Calculations on an interstitial F atom in the subsurface layers of the Si/Ti-terminated TiSi(210) slab (axes b < c < a, the most weakly bound atom of an adsorbed layer of 10.3 F atoms/nm² (10 per cell), with the others left on the surface, most stable site 2.15 to 4.3 Å deep) with RPBE on rescaled rev-vdW-DF2 geometries (remark: the same calculation in rev-vdW-DF2 missed its lab check on pure metals; reference state: metastable, as a structure with a displaced host atom lies lower) yield an energy relative to F on the surface of 2.47 eV.